First-principles data

tetragonal ordered In₂CS₀.₅Se₀.₅ [I4̄, #82] / DFT-PBEsol / energy of formation 0.17 eV per atom
rhombohedral cobalt silver germanide (Co₂AgGe₄) [R3̄m, #166] / DFT-r2SCAN / energy of formation 0.04 eV per atom